DFT results

| compound | case | functional | remark | result |
|---|---|---|---|---|
| baddeleyite-type ZrO2(001) covered by In(101) | - | r²SCAN+rVV10 | this method failed a lab check: a work of adhesion's change between two substrates | work of separation 0.63 J/m²; work of adhesion (at most twice the metal's surface energy) 0.63 J/m²; contact angle 77 degrees |
| SiO2/Si(001):Se_Si, interface site, graded model | 1.69×10¹⁴ cm⁻² | DFT-HSE06 | another sort of site lies lower; energies inside the oxide are probably several eV too high; a lone dopant may differ; an idealized interface; this method failed its lab check | energy relative to the main interface site (in place of Si, in the interior of Si) 1.00 eV; energy relative to the main interface site (in place of Si, in the first atomic layer of Si) 0.00 eV; energy relative to the main interface site (in place of O, in the interface) -1.11 eV; energy relative to the main interface site (in place of Si, in the interior of SiO2) 7.95 eV |
| interface between ScAg4 and β-Ga2O3(001) | - | r²SCAN with HSE06 band edges | this method failed its lab check | electron barrier -0.14 eV; hole barrier 4.33 eV |
| cubic InP(110) grown on monoclinic Al2O3(100) | - | r²SCAN+rVV10 | - | work of separation 0.34 J/m²; shortest distance across 2.74 Å; interface dipole -0.04 eV |